(001) BiRhSe surface in P2_13, 12.6 Å film by r2SCAN+D3(BJ)-ATM → ionisation energy 4.68 eV
(001) SnAgBa surface in P2_13, 7.3 Å film by DFT-PBEsol → ionisation energy 2.55 eV
(110) Sn2Pb3S3Se2 surface in I4mm, 11.8 Å film by optPBE-vdW → ionisation energy 4.57 eV
Rb2MgCdF6 in Fm-3m, (110) surface, 9.0 Å film by DFT-PBEsol → ionisation energy 7.01 eV
(11-20) SnAlBaH surface in P3m1, 11.4 Å film by vdW-DF-cx → ionisation energy 3.87 eV
(001) SnHgK2Se4 surface in I-42m, 10.4 Å film by HISS → ionisation energy 6.21 eV
(11-20) Zn2CdS2Te surface in P3m1, 8.1 Å film by hybrid DFT (HSE06) → ionisation energy 6.04 eV
(11-20) Y2SSeH2 surface in P-3m1, 3.8 Å film by hybrid DFT (HSE06) → ionisation energy 6.33 eV
GeSiO4 in Cmmm, (010) surface, 9.2 Å film by DFT-PBEsol → ionisation energy 7.56 eV
Ga3InSe4 in Cm, two-dimensional crystal, 1 layer by HISS (remark: doubtful) → ionisation energy 6.70 eV
(100) ZnBeS2 surface in Pna2_1, 9.3 Å film by r2SCAN+D3(BJ) → ionisation energy 6.44 eV
(010) La6PAs5 surface in C2/m, 12.9 Å film by hybrid DFT (HSE06) → ionisation energy 3.58 eV
(110) PdBaS2 surface in Cmcm, 11.3 Å film by DFT (r2SCAN) → ionisation energy 3.44 eV
(11-20) ZnLiNaTe2 surface in P3m1, 6.6 Å film by DFT-PBEsol → ionisation energy 5.06 eV
MgCdS2 in Cm, (010) surface, 4.1 Å film by DFT (LDA) → ionisation energy 6.41 eV
Al2InNAs2, (11-20) thin film, about 8 Å thick (on the ordered crystal's own axes), with Sb for the outermost As by DFT (LDA) → ionisation energy 5.30 eV